First-principles data

Calculations on Mg2SbN3 (C2/c, No. 15) with HSE06 yield a calculated band gap of 2.71 eV.
With LDA, we obtain for Ga2Cu4TiSc (P4/mmm, No. 123) a volume of 13.7 Å³/atom.